Simulation summary

compound, case, method, remark, result
180° domain wall on (010) in polar orthorhombic (Pca21) Zr₀.₈₇₅Ti₀.₁₂₅O₂, "with the tetragonal pattern reversed and the polar layers in register, which is locally Pbca, one random arrangement of 168 sites", r2SCAN+rVV10, -, Zr mean bond length (domain interior) 2.158 Å; Ti mean bond length (domain interior) 2.071 Å; mean bond distance around Zr atoms at the domain wall 2.158 Å
tetragonal (P42/nmc) ZrO2 with Se on 6.25% of the anion sites, "stress-free, Zr32O60Se4 cell", r2SCAN+rVV10, "the tetragonal cell is distorted, and is tetragonal only on average", mean bond length of zirconium atoms 2.148 Å